r2SCAN+rVV10 run on TiN (100), bare, reaction Y(MeCp)3 → C18H20Y* + H* (by C-H scission, with the H going to the surface's N; Y(MeCp)3 = tris(methylcyclopentadienyl)yttrium), 1.16 nm² supercell finished: partial charge of the reacting Ti atom at the transition state from Bader analysis = 1.85 e, partial charge of the reacting N atom at the transition state from Bader analysis = -1.73 e, partial charge of the reacting C atom at the transition state from Bader analysis = -0.31 e, partial charge of the reacting H atom at the transition state from Bader analysis = 0.33 e